Simulation summary

compound, system, theory, remark, result
F_O defect in melt-quenched amorphous InGaZnO4 (quench rate: 3 K/ps), "O site, pre-defect bonds 1.84/1.86 Å to Ga and 2.20 Å to In, E_F = E_C, vs. ½F2 and ½O2", DD-PBE0, a learned potential made the glass; not checked against measurements; one site in one model, formation energy of the defect in the +1 charge state 0.51 eV; formation energy of the defect in the -1 charge state 0.94 eV
Cl on O's site in amorphous Ga2O3, "at an O site originally bonded to Ga at 1.83 Å, Ga at 1.91 Å, Ga at 1.92 Å, Fermi level at the conduction band minimum, against ½Cl2 and ½O2", HISS, "a learned potential made the glass; not checked against measurements; one site in one model; the ion has left its site, so it's more like an interstitial near a neutral vacancy", formation energy of the defect in the -1 charge state 2.80 eV
atomic C adsorbed on Al/Sc-terminated Al3Sc(111), -, r²SCAN+rVV10//rev-vdW-DF2, the same calculation in rev-vdW-DF2 missed its lab check; an adsorbed atom has sunk below the surface, E_form using CH4 gas and H2 gas as references 1.51 eV
Hf(HBr)NBr adsorbed on Hf/N-terminated HfN(100), -, r²SCAN+rVV10//rev-vdW-DF2, the same calculation in rev-vdW-DF2 missed its lab check; the program warned about an electronic state, "E_form using solid Hf and HBr, NH3 and H2 gases as references -3.44 eV"
atomic H on N-precovered Rh(111) (4.0 N/nm²), lateral cell area: 1.01 nm², optB88-vdW//rev-vdW-DF2, the same calculation in rev-vdW-DF2 missed its lab check on clean surfaces, E_f [reference species: H2(g)] -0.31 eV; change in E_ads with respect to the pristine surface (positive = less strongly bound) 0.15 eV
SiH3SiH2 on Si-terminated C54 TiSi2(111) with preadsorbed CH3CH(CH3)O (4.4 nm⁻²), lateral cell area: 1.36 nm², rev-vdW-DF2, "this method missed its lab check on clean surfaces; the surface itself rearranges; the layer rearranges into a higher form than its reference, and a lower one may exist; an adsorbed state may be short-lived; the layer has a lower arrangement that the search missed; the search may have missed a lower arrangement of the layer", E_form using SiH4 gas and H2 gas as references 0.71 eV; change in E_ads with respect to the pristine surface (positive = less strongly bound) 1.24 eV
amorphous In2O3 containing an F_i defect, "fluoride site in the -1 state, F bound to 2 In (2.20, 2.31 Å), E_F at the CB edge, ref. ½F2", HSE06 (relaxed in HSE06), a learned potential made the glass; not checked against measurements; one site in one model, formation energy of the defect in the -1 charge state -2.86 eV
CH3C(CH)CC(CH)CH3/Ru(10-11), -, RPBE//rev-vdW-DF2, the same calculation in rev-vdW-DF2 missed its lab check, E_form using CH4 gas and H2 gas as references 6.94 eV
interstitial F in amorphous In-Ga-Zn oxide (In:Ga:Zn = 2:3:1), "at a site where it rests at charge -1 as a fluoride ion, with F bonded to Ga at 1.98 Å, In at 2.19 Å, Fermi level at the conduction band minimum, against ½F2", DD-PBE0, a learned potential made the glass; not checked against measurements; one site in one model, formation energy of the defect in the -1 charge state -3.77 eV
CCHCC adsorbate on the Al/Ir-terminated IrAl(110) facet, -, optB88-vdW//rev-vdW-DF2, the same calculation in rev-vdW-DF2 missed its lab check, E_form using CH4 gas and H2 gas as references 6.67 eV
H interstitial defect near the Al2O3–GaN(0001) interface, "5.1 Å into the amorphous Al2O3 from interface 1, the Ga face, (0001), of GaN against Al2O3, bonded to 1 O at charge +1, bonded to 1 Al at charge -1, Fermi level at the VBM of GaN, against H2 molecules", r2SCAN, "one site in one model; the H stays a proton, with its electrons on the stack's own atoms; not checked against measurements", "formation energy, charge state 0 2.28 eV"
interstitial oxygen in amorphous gallium zinc oxide (Ga:Zn = 1:1), "site of a peroxide dumbbell at defect charge 0, one O lying 1.91 Å from Ga and 2.00 Å from Zn, its partner 1.89 Å from Ga and 2.32 Å from Zn, Fermi level at E_C, half of one O2 molecule as reference", r2SCAN, "a learned potential made the glass; not checked against measurements, and a related check on crystals missed; one site in one model", formation energy of the defect in the 0 charge state 0.76 eV; formation energy of the defect in the -2 charge state -1.75 eV
IrI2/Ir(111), -, rev-vdW-DF2, this method missed its lab check, "E_f [reference phases: Ir(s), HI(g), H2(g)] -2.25 eV"
O-site N dopant in amorphous InGaZnO (In/Ga/Zn = 2/1/3), "mean over sites, E_F = E_CBM, vs. ½N2 and ½O2", HISS, "a learned potential made the glass; not checked against measurements, and a related check on crystals missed", formation energy of the defect in the +1 charge state 5.90 eV; formation energy of the defect in the -1 charge state 3.92 eV
SiH3/Ni(111), -, RPBE//rev-vdW-DF2, the same calculation in rev-vdW-DF2 missed its lab check, E_form using SiH4 gas and H2 gas as references -0.98 eV
CH3CH on the Mo/Si-terminated (110) surface of tetragonal MoSi2, -, RPBE//rev-vdW-DF2, the same calculation in rev-vdW-DF2 missed its lab check, E_form using CH4 gas and H2 gas as references 1.94 eV